Computed values

With DFT-LDA, we obtain for tetragonal BaFe2As2 (I4/mmm) a density of states within about 0.2 eV of the Fermi level of 0.673 states/eV per atom. Calculations on FeCo3 (Pmm2) (-2% biaxial strain in the (010) plane) with DFT (PBE) yield a density of states within about 0.2 eV of the Fermi level of 1.083 states/eV per atom, a mean Fermi velocity of 2.283 10⁵ m/s, a spin polarisation near the Fermi level of -69.97 %, a largest spin moment on one atom of 2.487 μB, an energy relative to the unstrained cell of 12.68 meV/atom and a mean in-plane stress, positive in tension of -9.673 GPa. With DFT (PBEsol), we obtain for RuCS (Pmn2_1) (-1.2% biaxial strain in the (100) plane) a density of states within about 0.2 eV of the Fermi level of 0.242 states/eV per atom. Calculations on Al2AsN (Cm) (+1% biaxial strain in the (010) plane) with DFT (PBEsol) yield a density of states within about 0.2 eV of the Fermi level of 0.060 states/eV per atom, an energy relative to the unstrained cell of 1.571 meV/atom and a mean in-plane stress, positive in tension of 1.530 GPa.